ωB97X-D3(BJ) gives the transition state of the gas-phase silylation InF3 + SiH2Cl2 → In(SiHCl2)F2 + HF (singlet path) a In-F distance (breaking bond) of 2.16 Å, a In-F Mayer bond order (breaking bond) of 0.39, a H-Si distance (breaking bond) of 1.90 Å, a H-Si Mayer bond order (breaking bond) of 0.42, a In-Si distance (forming bond) of 2.82 Å and a In-Si Mayer bond order (forming bond) of 0.35.